DFT results

AlHf2NbO8 [I-4m2], -2.4% biaxial strain in the (001) plane by SCAN → strong-absorption onset (α = 10 μm⁻¹) 4.422 eV, power reflection coefficient at 589 nm 13.73 %, n(589 nm) 2.178, imaginary refractive index (589 nm) 0.000, n(193 nm) 2.638, imaginary refractive index (193 nm) 0.730
GeHfO₃ [Pm3̄m, cubic] by HSE → strong-absorption onset (α = 10 μm⁻¹) 3.627 eV, power reflection coefficient at 589 nm 19.43 %, n(589 nm) 2.577, imaginary refractive index (589 nm) 0.000, n(193 nm) 2.236, imaginary refractive index (193 nm) 1.860
SrBi₂O₆ [P3̄1m, trigonal], uniaxial [112̄0] strain of +3%, laterally clamped by GW (G₀W₀@r2SCAN) → strong-absorption onset (α = 10 μm⁻¹) 3.435 eV, power reflection coefficient at 589 nm 12.45 %, n(589 nm) 2.090, imaginary refractive index (589 nm) 0.000, n(193 nm) 1.988, imaginary refractive index (193 nm) 0.615
Pb₂AgCuS₂F₂ [P4̄m2, tetragonal] by GW (G₀W₀@PBE) → strong-absorption onset (α = 10 μm⁻¹) 1.978 eV, power reflection coefficient at 589 nm 33.27 %, n(589 nm) 3.465, imaginary refractive index (589 nm) 0.913, n(193 nm) 2.147, imaginary refractive index (193 nm) 1.789
HfSeTe [I212121] by evGW@r2SCAN → strong-absorption onset (α = 10 μm⁻¹) 3.362 eV, power reflection coefficient at 589 nm 18.10 %, n(589 nm) 2.481, imaginary refractive index (589 nm) 0.000, n(193 nm) 1.984, imaginary refractive index (193 nm) 1.083
Pb₃CdSe₄ [Amm2, orthorhombic], P = 4 GPa by r2SCAN+rVV10 → strong-absorption onset (α = 10 μm⁻¹) 1.679 eV, power reflection coefficient at 589 nm 48.47 %, n(193 nm) 1.158, imaginary refractive index (193 nm) 1.981
chalcopyrite cadmium germanium phosphide [I4̄2d, tetragonal], (110) biaxial strain, ε∥ = +2.4%, ε⊥ = 0 by GGA-PBEsol → strong-absorption onset (α = 10 μm⁻¹) 1.565 eV, power reflection coefficient at 589 nm 42.68 %, n(589 nm) 3.832, imaginary refractive index (589 nm) 1.842, n(193 nm) 1.224, imaginary refractive index (193 nm) 2.441; vs experiment: unstrained CdGeP2 (chalcopyrite, I-42d): refractive index = 3.15 (at 10600 nm)
BaSrLaTaO₆ [Cm, monoclinic] by r²SCAN → strong-absorption onset (α = 10 μm⁻¹) 4.941 eV, power reflection coefficient at 589 nm 12.97 %, n(589 nm) 2.125, imaginary refractive index (589 nm) 0.000, n(193 nm) 2.414, imaginary refractive index (193 nm) 1.011
ZnPtO3 [Cmmm] by GGA-PBEsol → strong-absorption onset (α = 10 μm⁻¹) 2.196 eV, power reflection coefficient at 589 nm 28.94 %, n(589 nm) 3.269, imaginary refractive index (589 nm) 0.420, n(193 nm) 1.785, imaginary refractive index (193 nm) 1.668
K3SF [Pm-3m] by DSH → strong-absorption onset (α = 10 μm⁻¹) 5.265 eV, power reflection coefficient at 589 nm 6.774 %, n(589 nm) 1.704, imaginary refractive index (589 nm) 0.000, n(193 nm) 2.241, imaginary refractive index (193 nm) 0.581
CuAu-type copper indium sulfide, -0.5% [110] uniaxial strain by HSE → strong-absorption onset (α = 10 μm⁻¹) 2.898 eV, power reflection coefficient at 589 nm 19.98 %, n(589 nm) 2.605, imaginary refractive index (589 nm) 0.164, n(193 nm) 2.423, imaginary refractive index (193 nm) 1.409; vs experiment: unstrained CuInS2 (chalcopyrite, I-42d): refractive index = 2.6
MgLa₂ZrO₆ [R3̄, rhombohedral], +1% equibiaxial strain in (0001) by r²SCAN → strong-absorption onset (α = 10 μm⁻¹) 5.133 eV, power reflection coefficient at 589 nm 13.59 %, n(589 nm) 2.168, imaginary refractive index (589 nm) 0.000, n(193 nm) 2.431, imaginary refractive index (193 nm) 1.028
TiZr2S5Se [Cm], -0.75% biaxial strain in the (001) plane by rev-vdW-DF2 → strong-absorption onset (α = 10 μm⁻¹) 1.152 eV, power reflection coefficient at 589 nm 42.26 %, n(589 nm) 3.315, imaginary refractive index (589 nm) 2.084, n(193 nm) 1.618, imaginary refractive index (193 nm) 1.979
PbGe₂SSe₂ [Imm2, orthorhombic], P = 4 GPa by HSE → strong-absorption onset (α = 10 μm⁻¹) 1.270 eV, power reflection coefficient at 589 nm 54.28 %, n(589 nm) 5.497, imaginary refractive index (589 nm) 2.426, n(193 nm) 1.000, imaginary refractive index (193 nm) 2.000
high-pressure clinoenstatite (magnesium metasilicate) [C2/c, monoclinic], +1% equibiaxial strain in (100) by HSE → strong-absorption onset (α = 10 μm⁻¹) 7.991 eV, power reflection coefficient at 589 nm 5.536 %, n(589 nm) 1.615, imaginary refractive index (589 nm) 0.000, n(193 nm) 1.768, imaginary refractive index (193 nm) 0.000; vs experiment: unstrained MgSiO3 (clinoenstatite): refractive index = 1.654 (at 589 nm, single listed index)
Sr2ZnPAs [Cmc21], at 4 GPa by r²SCAN → strong-absorption onset (α = 10 μm⁻¹) 2.256 eV, power reflection coefficient at 589 nm 32.46 %, n(589 nm) 3.608, imaginary refractive index (589 nm) 0.366, n(193 nm) 1.333, imaginary refractive index (193 nm) 1.867
beta-tin monosulfide, +0.8% [010] uniaxial strain by SCAN → strong-absorption onset (α = 10 μm⁻¹) 1.453 eV, power reflection coefficient at 589 nm 49.80 %, n(589 nm) 5.171, imaginary refractive index (589 nm) 1.766, n(193 nm) 1.258, imaginary refractive index (193 nm) 2.116; vs experiment: unstrained SnS (orthorhombic): refractive index = 3.6 (single crystal, infrared, extrapolated to zero wavelength, excluding lattice and free-carrier parts, infrared reflection)
HfZrTiPtS8 [P2/m] by r2SCAN+rVV10 → strong-absorption onset (α = 10 μm⁻¹) 1.506 eV, power reflection coefficient at 589 nm 42.36 %, n(589 nm) 3.916, imaginary refractive index (589 nm) 1.735, n(193 nm) 1.885, imaginary refractive index (193 nm) 1.703
ZnTa2O6 [P42/mnm], +1.5% biaxial strain in the (100) plane by B3PW91 → strong-absorption onset (α = 10 μm⁻¹) 5.187 eV, power reflection coefficient at 589 nm 13.86 %, n(589 nm) 2.186, imaginary refractive index (589 nm) 0.000, n(193 nm) 2.857, imaginary refractive index (193 nm) 1.399
InSiTe₃ [P3̄1m, trigonal], [112̄0]–[11̄00] shear strain: +4.5% by HSE03 → strong-absorption onset (α = 10 μm⁻¹) 1.711 eV, power reflection coefficient at 589 nm 36.07 %, n(589 nm) 3.793, imaginary refractive index (589 nm) 0.871, n(193 nm) 1.577, imaginary refractive index (193 nm) 2.631
chalcopyrite CuBSe₂ [I4̄2d, tetragonal], -4.5% equibiaxial strain in (001) by HSE → strong-absorption onset (α = 10 μm⁻¹) 3.604 eV, power reflection coefficient at 589 nm 23.72 %, n(589 nm) 2.899, imaginary refractive index (589 nm) 0.000, n(193 nm) 2.392, imaginary refractive index (193 nm) 1.862
MgCu₂F₈ [I422, tetragonal] by B3PW91 → strong-absorption onset (α = 10 μm⁻¹) 4.053 eV, power reflection coefficient at 589 nm 7.652 %, n(589 nm) 1.765, imaginary refractive index (589 nm) 0.000, n(193 nm) 2.186, imaginary refractive index (193 nm) 1.352
Ba2BiTaO6 [C2/m], -0.75% uniaxial strain along [001] by TASK → strong-absorption onset (α = 10 μm⁻¹) 4.249 eV, power reflection coefficient at 589 nm 13.55 %, n(589 nm) 2.165, imaginary refractive index (589 nm) 0.000, n(193 nm) 2.669, imaginary refractive index (193 nm) 1.289
Mg2Zn5S5Se2 [Cm] by HSE → strong-absorption onset (α = 10 μm⁻¹) 4.318 eV, power reflection coefficient at 589 nm 15.98 %, n(589 nm) 2.332, imaginary refractive index (589 nm) 0.000, n(193 nm) 3.228, imaginary refractive index (193 nm) 1.358